DFT results

At the r2SCAN level, neutral antisite indium on the gold sublattice in Au-In-Sn compound Au$_2$In$_3$Sn (P-4m2, No. 115) (24-atom cell) shows an average displacement of first-nearest-neighbor atoms away from the defect site of 0.111 Å and a largest displacement magnitude among host-lattice atoms of 0.136 Å.
At the BEEF-vdW level, a neutral Ru-on-Al antisite in Ti3Ru4Al (Pmmm) (32-atom cell, from the pure elements) (remark: doubtful: it includes the strain energy of another functional's geometry) shows an E$_{form}$ of 2.5 eV.
At the r²SCAN+SOC level, a cadmium-on-gallium substitution in Ba-Au-Zn-Ga compound Ba$_2$Au$_6$ZnGa (R-3m, No. 166) (1 in 4) (remark: doubtful: it includes the strain energy of another functional's geometry) shows a ΔE$_{sub}$ of 1.0 eV.
At the PBEsol level, the neutral zirconium self-interstitial in Zr$_4$GaGeC$_2$ (P-6m2, No. 187) (32-atom cell) shows a N(E) within ~0.4 eV of E$_F$ of 0.392 states/eV per atom.